| compound | case | functional | remark | result |
|---|---|---|---|---|
| complexation reaction [CoCl₃(H₂O)₃] + Cl⁻ ⇌ [CoCl₄(H₂O)₂]⁻ + H₂O in aqueous solution | - | ωB97M-V/SMD//B3LYP-D4 with no outer waters | this method missed its lab check; the method's mean absolute error on like measurements is 8.1 log units; a closed shell was kept, though an open one is lower; a structure keeps a stray imaginary mode | log10 of the binding constant at 25 °C 4.0; standard Gibbs energy of reaction at 25 °C -22.7 kJ/mol |
| conversion of aqueous [Au(H₂O)₂]⁺ and CH₂N₅⁻ into dissolved [Au(CH₂N₅)(H₂O)] plus H₂O | ligand, in any protonation state: 5-aminotetrazolate | LC-ωPBE-D3(BJ)/SMD//B3LYP-D4 with no outer waters | the same calculation in ωB97M-V/SMD missed its lab check; the method's mean absolute error on like measurements is 8.8 log units | log10 of the binding constant at 25 °C 17.3 |
| complexation equilibrium [Zn(NH₃)₄]²⁺ + NH₃ ⇄ [Zn(NH₃)₅]²⁺ in water | - | ωB97M-V/SMD//B3LYP-D4 with no outer waters | this method missed its lab check; the method's mean absolute error on like measurements is 8.1 log units | log10 of the binding constant at 25 °C -1.1; standard Gibbs energy of reaction at 25 °C 6.4 kJ/mol |
| substitution of NCS⁻ for H₂O in aqueous [Fe(H₂O)₆]³⁺ to form [Fe(NCS)(H₂O)₅]²⁺ | ligand, in any protonation state: thiocyanate | PBE0-D3(BJ)/SMD//B3LYP-D4 with 12 explicit outer waters | the same calculation in ωB97M-V/SMD missed its lab check; the method's mean absolute error on like measurements is 2.2 log units | log10 of the binding constant at 25 °C 2.8 |
| the aqueous equilibrium [Hg(H2O)6]²⁺ + C5H7O2⁻ ⇌ [Hg(C5H7O2)(H2O)]⁺ + 5 H2O | ligand, in any protonation state: acetylacetonate | ωB97M-V/C-PCM//B3LYP-D4 with no outer waters | the same calculation in ωB97M-V/SMD missed its lab check | log10 of the binding constant at 25 °C 20.0 |
| the aqueous equilibrium [Cr(H2O)6]³⁺ + C2H4O7P2⁴⁻ ⇌ [Cr(C2H4O7P2)(H2O)4]⁻ + 2 H2O | ligand, in any protonation state: 1-hydroxyethane-1,1-diphosphonate | PBE0-D3(BJ)/SMD//B3LYP-D4 with no outer waters | the same calculation in ωB97M-V/SMD missed its lab check; the method's mean absolute error on like measurements is 8.8 log units | log10 of the binding constant at 25 °C 53.9 |
| complex formation equilibrium [Ru(H₂O)₆]³⁺ + C₄H₄O₆²⁻ ⇄ [Ru(C₄H₄O₆)(H₂O)₄]⁺ + 2 H₂O in aqueous medium | ligand, in any protonation state: L-tartrate | r2SCAN-D4/SMD//B3LYP-D4 with 12 explicit outer waters | the same calculation in ωB97M-V/SMD missed its lab check; the method's mean absolute error on like measurements is 1.9 log units | log10 of the binding constant at 25 °C 13.7 |
| substitution of NO₃⁻ for H₂O in aqueous [Au(H₂O)₄]³⁺ to form [Au(NO₃)(H₂O)₃]²⁺ | ligand, in any protonation state: nitrate | ωB97M-V/C-PCM//B3LYP-D4 with no outer waters | the same calculation in ωB97M-V/SMD missed its lab check | log10 of the binding constant at 25 °C 20.6 |
| substitution of C₂F₃O₂⁻ for H₂O in aqueous [In(H₂O)₆]³⁺ to form [In(C₂F₃O₂)(H₂O)₅]²⁺ | ligand, in any protonation state: trifluoroacetate | PBE0-D3(BJ)/SMD//B3LYP-D4 with 12 explicit outer waters | the same calculation in ωB97M-V/SMD missed its lab check; the method's mean absolute error on like measurements is 2.2 log units | log10 of the binding constant at 25 °C 3.1 |
| reaction of [Co(H₂O)₆]²⁺ with H₂PO₄⁻ in water to give [Co(H₂PO₄)(H₂O)₅]⁺ and H₂O | ligand, in any protonation state: phosphate | PBE0-D3(BJ)/SMD//B3LYP-D4 with no outer waters | the same calculation in ωB97M-V/SMD missed its lab check; the method's mean absolute error on like measurements is 8.8 log units | log10 of the binding constant at 25 °C 5.3 |
| reaction of [Co(H₂O)₆]²⁺ with C₃H₅O₃⁻ in water to give [Co(C₃H₅O₃)(H₂O)₅]⁺ and H₂O | ligand, in any protonation state: L-lactate | ωB97M-V/SMD//B3LYP-D4 with no outer waters | this method missed its lab check; the method's mean absolute error on like measurements is 8.1 log units | log10 of the binding constant at 25 °C 5.4; standard Gibbs energy of reaction at 25 °C -30.6 kJ/mol |
| the aqueous equilibrium [Zn(NH3)(H2O)5]²⁺ + NH3 ⇌ [Zn(NH3)2(H2O)4]²⁺ + H2O | - | ωB97M-V/C-PCM//B3LYP-D4 with no outer waters | the same calculation in ωB97M-V/SMD missed its lab check | log10 of the binding constant at 25 °C 4.4 |
| aqueous-phase conversion of [Ce(H₂O)₈]³⁺ to [CeCl(H₂O)₇]²⁺ by coordination of Cl⁻ and loss of H₂O | - | ωB97M-V/SMD//B3LYP-D4 with 12 explicit outer waters | this method missed its lab check; the method's mean absolute error on like measurements is 1.8 log units | log10 of the binding constant at 25 °C -1.5; standard Gibbs energy of reaction at 25 °C 8.6 kJ/mol |
| [Zn(H₂O)₆]²⁺ + C₄H₂O₄²⁻ = [Zn(C₄H₂O₄)(H₂O)₅] + H₂O (aqueous) | ligand, in any protonation state: maleate | ωB97M-V/C-PCM//B3LYP-D4 with no outer waters | the same calculation in ωB97M-V/SMD missed its lab check | log10 of the binding constant at 25 °C 18.1 |
| ligand exchange in water (NH₂OH + [La(H₂O)₉]³⁺ ⇌ [La(NH₂OH)(H₂O)₇]³⁺ + 2 H₂O) | ligand, in any protonation state: hydroxylamine | PBE0-D3(BJ)/SMD//B3LYP-D4 with 12 explicit outer waters | the same calculation in ωB97M-V/SMD missed its lab check; the method's mean absolute error on like measurements is 2.2 log units | log10 of the binding constant at 25 °C 5.0 |
| [HfCl₅(H₂O)]⁻ + Cl⁻ = [HfCl₆]²⁻ + H₂O (aqueous) | - | DLPNO-CCSD(T)/CBS//B3LYP-D4 plus ωB97M-V/SMD solvation with no outer waters | the same calculation in ωB97M-V/SMD missed its lab check; the method's mean absolute error on like measurements is 9.5 log units | log10 of the binding constant at 25 °C 5.2 |
| binding of S₂O₃²⁻ to [Ag(H₂O)₅]⁺ in water to give [Ag(S₂O₃)(H₂O)]⁻ and 4 H₂O | ligand, in any protonation state: thiosulfate | ωB97M-V/C-PCM//B3LYP-D4 with no outer waters | the same calculation in ωB97M-V/SMD missed its lab check; a structure keeps a stray imaginary mode | log10 of the binding constant at 25 °C 13.2 |
| reaction of [Pt(H₂O)₄]²⁺ with CH₂N₅⁻ in water to give [Pt(CH₃N₅)(OH)(H₂O)₂]⁺ and H₂O | ligand, in any protonation state: 5-aminotetrazolate | ωB97M-V/SMD//B3LYP-D4 with 12 explicit outer waters plus a DLPNO-CCSD(T) correction found without them | the same calculation in ωB97M-V/SMD missed its lab check; the method's mean absolute error on like measurements is 2.3 log units | log10 of the binding constant at 25 °C 12.4 |
| aqueous equilibrium [Ag(H2O)4]⁺ + SO4²⁻ ⇌ [Ag(SO4)(H2O)3]⁻ + H2O | ligand, in any protonation state: sulfate | ωB97M-V/SMD//B3LYP-D4 with 12 explicit outer waters | this method missed its lab check; the method's mean absolute error on like measurements is 1.8 log units | log10 of the binding constant at 25 °C -0.5; standard Gibbs energy of reaction at 25 °C 2.6 kJ/mol |
| formation of [Sn(C₃H₄N₂)(OH)(H₂O)]⁺ from [Sn(H₂O)₅]²⁺ and C₃H₃N₂⁻ with release of 3 H₂O in aqueous solution | ligand, in any protonation state: imidazole | DLPNO-CCSD(T)/CBS//B3LYP-D4 plus ωB97M-V/SMD solvation with no outer waters | the same calculation in ωB97M-V/SMD missed its lab check; the method's mean absolute error on like measurements is 9.5 log units | log10 of the binding constant at 25 °C 25.4 |
| substitution of C₂F₃O₂⁻ for H₂O in aqueous [Al(H₂O)₆]³⁺ to form [Al(C₂F₃O₂)(H₂O)₅]²⁺ | ligand, in any protonation state: trifluoroacetate | LC-ωPBE-D3(BJ)/SMD//B3LYP-D4 with no outer waters | the same calculation in ωB97M-V/SMD missed its lab check; the method's mean absolute error on like measurements is 8.8 log units | log10 of the binding constant at 25 °C 6.5 |
| binding of C₆H₄O₂²⁻ to [Ru(C₆H₄O₂)(H₂O)₄]⁺ in water to give [Ru(C₆H₄O₂)₂(H₂O)₂]⁻ and 2 H₂O | ligand, in any protonation state: catecholate | ωB97M-V/C-PCM//B3LYP-D4 with no outer waters | the same calculation in ωB97M-V/SMD missed its lab check | log10 of the binding constant at 25 °C 42.7 |
| the aqueous equilibrium [Cr(H2O)6]³⁺ + NH2OH ⇌ [Cr(NH2OH)(H2O)5]³⁺ + H2O | ligand, in any protonation state: hydroxylamine | PBE0-D3(BJ)/SMD//B3LYP-D4 with 12 explicit outer waters | the same calculation in ωB97M-V/SMD missed its lab check; the method's mean absolute error on like measurements is 2.2 log units | log10 of the binding constant at 25 °C 4.8 |
| [Zn(H₂O)₆]²⁺(aq) + C₃H₃NS(aq) ⇌ [Zn(C₃H₃NS)(H₂O)₅]²⁺(aq) + H₂O | ligand, in any protonation state: thiazole | ωB97M-V/SMD//B3LYP-D4 with 12 explicit outer waters | this method missed its lab check; the method's mean absolute error on like measurements is 1.8 log units | log10 of the binding constant at 25 °C 4.0; standard Gibbs energy of reaction at 25 °C -22.8 kJ/mol |
| the aqueous equilibrium [Al(H2O)6]³⁺ + C3H6NO2⁻ ⇌ [Al(C3H7NO2)(OH)(H2O)4]²⁺ + H2O | ligand, in any protonation state: β-alaninate | ωB97M-V/C-PCM//B3LYP-D4 with no outer waters | the same calculation in ωB97M-V/SMD missed its lab check | log10 of the binding constant at 25 °C 33.1 |
| binding of C₂O₄²⁻ to [Cu(H₂O)₄]⁺ in water to give [Cu(C₂O₄)(H₂O)]⁻ and 3 H₂O | ligand, in any protonation state: oxalate | LC-ωPBE-D3(BJ)/SMD//B3LYP-D4 with no outer waters | the same calculation in ωB97M-V/SMD missed its lab check; the method's mean absolute error on like measurements is 8.8 log units | log10 of the binding constant at 25 °C 11.7 |
| complexation reaction [SnCl₄(H₂O)₂] + Cl⁻ ⇌ [SnCl₅(H₂O)]⁻ + H₂O in aqueous solution | - | PBE0-D3(BJ)/SMD//B3LYP-D4 with 12 explicit outer waters | the same calculation in ωB97M-V/SMD missed its lab check; the method's mean absolute error on like measurements is 2.2 log units | log10 of the binding constant at 25 °C -4.0 |
| the aqueous equilibrium [Zn(H2O)6]²⁺ + C2H4NO2⁻ ⇌ [Zn(C2H4NO2)(H2O)4]⁺ + 2 H2O | ligand, in any protonation state: acetohydroxamate | r2SCAN-D4/SMD//B3LYP-D4 with no outer waters | the same calculation in ωB97M-V/SMD missed its lab check; the method's mean absolute error on like measurements is 8.8 log units | log10 of the binding constant at 25 °C 16.3 |
| [Ru(H₂O)₆]³⁺(aq) + NH₃(aq) ⇌ [Ru(NH₃)(H₂O)₅]³⁺(aq) + H₂O | - | ωB97M-V/C-PCM//B3LYP-D4 with no outer waters | the same calculation in ωB97M-V/SMD missed its lab check | log10 of the binding constant at 25 °C 14.5 |
| the aqueous equilibrium [Ru(H2O)6]²⁺ + C6H5N3 ⇌ [Ru(C6H5N3)(H2O)5]²⁺ + H2O | ligand, in any protonation state: benzotriazole | ωB97M-V/SMD//B3LYP-D4 with 12 explicit outer waters | this method missed its lab check; the method's mean absolute error on like measurements is 1.8 log units; a structure keeps a stray imaginary mode | log10 of the binding constant at 25 °C 7.7; standard Gibbs energy of reaction at 25 °C -43.8 kJ/mol |
| the aqueous equilibrium [Zn(H2O)6]²⁺ + C2H4O7P2⁴⁻ ⇌ [Zn(C2H4O7P2)(H2O)3]²⁻ + 3 H2O | ligand, in any protonation state: 1-hydroxyethane-1,1-diphosphonate | PBE0-D3(BJ)/SMD//B3LYP-D4 with no outer waters | the same calculation in ωB97M-V/SMD missed its lab check; the method's mean absolute error on like measurements is 8.8 log units | log10 of the binding constant at 25 °C 30.3 |
| reaction of [Mn(H₂O)₆]²⁺ with NO₃⁻ in water to give [Mn(NO₃)(H₂O)₅]⁺ and H₂O | ligand, in any protonation state: nitrate | ωB97M-V/C-PCM//B3LYP-D4 with no outer waters | the same calculation in ωB97M-V/SMD missed its lab check | log10 of the binding constant at 25 °C 3.7 |